Computed values

## LiMgPtAl (F-43m)
r2SCAN results
resistivity ρ at 300 K: 6.0 μΩ-cm

## Ca3SbN (P63/mmc)
r2SCAN results
magnetic moment: 0.00 μB/atom